DFT results

Zn₃CdS₃Se in R3m by GW (G0W0@PBE) → theoretical band gap 2.4 eV
AgMo₅ in P2/m, +2% strain along [001], no Poisson relaxation by DFT-PBE → electronic DOS in a window of about ±0.2 eV centered on the Fermi energy 0.674 states/eV per atom, E(ε) − E(0) 5.627 meV per atom, σ_uniaxial (tensile > 0) 5.696 GPa
Al₂SeS in P6̄m2 by revPBE+D3(BJ) → electron effective mass m* 0.83 m0
AlNaCs₂Cl₆ in Fm3̄m, -1% equibiaxial strain in (001) by PBE+D3(BJ) → electron effective mass m* 0.44 m0
ScGaB2N4 in Amm2 by HSE03 → theoretical smallest direct gap 2.983 eV
SiGe in Pm by DFT-r2SCAN → volume 21 Å³/atom
Ti₃NbO₈ in C2/m, -1.2% equibiaxial strain in (100) by PET-MAD-S 1.6 (machine-learned potential) → E(ε) − E(0) 2.498 meV per atom, direction-averaged in-plane stress σip (positive for tension) -3.120 GPa
HgMgSe₂ in R3m, -1.6% equibiaxial strain in (0001) by DFT-PBE → volume 28 Å³/atom
CuAl in Pmmn, under biaxial strain of +3.6% in the (010) plane, other dimensions fixed by DFT-r2SCAN (remark: without LO-TO splitting) → highest phonon wavenumber at q = 0 (without LO–TO splitting) 311 cm⁻¹
Cd₄SSe₂Te in P3m1, +0.75% equibiaxial strain in (0001) by DFT-r2SCAN → lattice parameter a 4.404 Å, c-axis lattice parameter 14.18 Å, calculated density 5.351 g cm⁻³, average nearest-neighbor distance 2.648 Å, shortest Se–neighbor distance in the first coordination shell 2.668 Å, longest Se–X distance (X = first-shell neighbor) 2.677 Å
VNbSi₂ in Pmmm by PET-MAD-S 1.6 (machine-learned potential) → Hill-averaged shear modulus GH 66.78 GPa, modulus of elasticity (Hill average) 175.2 GPa, VRH Poisson's ratio 0.312, longitudinal wave speed cL in a polycrystal 6.509 km s⁻¹, aggregate shear-wave velocity VS 3.405 km s⁻¹, Debye characteristic temperature from elastic data 465.9 K
Al₂GaAs₃ in I4̄m2 by DFT-PBE → mh* (harmonic average over directions) 0.168 m0, Hill-averaged shear modulus GH 39.99 GPa, modulus of elasticity (Hill average) 99.35 GPa, VRH Poisson's ratio 0.242, empirically estimated Vickers hardness 6.039 GPa
monoclinic WO₃ in P2₁/c, uniaxial [001] strain of -0.8% by revTPSS (remark: doubtful: the cells may differ in a second way, such as a distortion that only some of them made, so their differences needn't come from the stated change) → electron effective mass m* 0.44 m0 [measured: unstrained WO3 (P21/c): electron mass 0.9 m_e (298 K, approximate value)]
In2GaAlO6 in Cm, -2% biaxial strain in the (001) plane by SevenNet-0 (machine-learned potential) → volume 12 Å³/atom
CuThRbS₃ in Cmcm by DFT-PBEsol → electron effective mass m* 0.96 m0
HfTi₂CN₂ in I4/mmm by DFT-PBEsol → total DOS at the Fermi energy 0.385 states/eV per atom
Ga₃InAs₂Sb₂ in Amm2, under biaxial strain of +4.5% in the (010) plane, other dimensions fixed by DFT-r2SCAN → E(ε) − E(0) 41.46 meV per atom, direction-averaged in-plane stress σip (positive for tension) 4.958 GPa
Sn₂CO₂ in I4̄m2 by DFT (LDA) (remark: doubtful: it includes the strain energy of another functional's geometry) → heat of formation -0.6 eV atom⁻¹
TiSiO₄ in Cmmm, +1% equibiaxial strain in (001) by rigid-ion Morse (force field) → E(ε) − E(0) 2.490 meV per atom, direction-averaged in-plane stress σip (positive for tension) 4.145 GPa
Ba2AlTaO6 in P4/mmm by MACE-MPA-0 (machine-learned potential) → Hill-averaged shear modulus GH 96.42 GPa, modulus of elasticity (Hill average) 237.7 GPa, VRH Poisson's ratio 0.233, longitudinal wave speed cL in a polycrystal 6.209 km s⁻¹, aggregate shear-wave velocity VS 3.666 km s⁻¹, Debye characteristic temperature from elastic data 509.2 K
Fe₇CoB₄ in Cmm2 by DFT-PBEsol → electronic DOS in a window of about ±0.4 eV centered on the Fermi energy 0.865 states/eV per atom, spin polarization around the Fermi energy -10.96 %, maximum site-projected spin moment 1.810 μB
Pb₂Ge₅Si₅ in P3m1 by MACE-MPA-0 (machine-learned potential) → Hill-averaged shear modulus GH 26.03 GPa, modulus of elasticity (Hill average) 68.46 GPa, single-crystal elastic constant C11 96.97 GPa, single-crystal elastic constant C12 40.15 GPa, single-crystal elastic constant C13 41.76 GPa, single-crystal elastic constant C33 116.7 GPa
WZrTe₈ in P422 by DFT-PBEsol → volume 29 Å³/atom
FeBiO₃ in R3c, +1% equibiaxial strain in (0001) by DFT-PBE (remark: not the ground state; doubtful) → E(ε) − E(0) 1.883 meV per atom, direction-averaged in-plane stress σip (positive for tension) 2.182 GPa